DFT results

monoclinic PtPdSi2 (space group No. 11), +1.2% uniaxial strain along [001]
functional: GGA-PBEsol
density of states within about 0.2 eV of the Fermi energy: 0.264 states/eV per atom
strain energy Es: 1.088 meV/atom
uniaxial normal stress (compression negative): 1.926 GPa

AuCu3-type MgPd3
functional: GGA-PBEsol
C44: 75.55 GPa
ν (Hill average): 0.357
longitudinal sound speed in the polycrystalline material: 4.750 km s⁻¹
transverse acoustic velocity vT in polycrystalline form: 2.240 km s⁻¹
ΘD (elastic): 305.1 K

hexagonal FeTaSe4 (space group No. 187), spins ferromagnetic
functional: rVV10
formation energy from the elements: -0.44 eV per atom

tetragonal Cs2RbTaO8 (space group No. 121)
functional: GGA-PBE
CBM effective mass: 1.28 m_0

hexagonal niobium carbide (space group No. 186)
functional: BLYP
remark: doubtful: it includes the strain energy of another functional's geometry
formation energy from the elements: -0.23 eV per atom
lab value: NbC (Fm-3m): formation enthalpy = -33.2 kcal/mol (298 K)

rhombohedral ferrous chloride (space group No. 166)
functional: rev-vdW-DF2
wavenumber of the lowest-lying optical phonon at the Brillouin zone centre (negative if imaginary): 148.0 1/cm

orthorhombic lead scandium niobate (space group No. 38)
functional: GGA-PBE
remark: doubtful: it includes the strain energy of another functional's geometry
formation energy from the elements: -2.29 eV per atom

tetragonal Cs2PbSnI6 (space group No. 83)
functional: PET-OMat-S+D3(BJ) (machine-learned potential)
average volume per atom: 47.2 Å³ per atom